DFT results

Formula	System	Method	Remark	Removal energy (at the easiest site found, with any ligands taken from the surface) [eV]
initially clean, unterminated 4H-SiC(11-20) after adsorbing 29.8 nm⁻² of O	removal of one surface atom as SiO(g), surface unit cell of 1.07 nm²	HSE06//r2SCAN+rVV10	not checked against measurements; a rebuilt layer, which a real surface needn't reach; an upper bound	5.93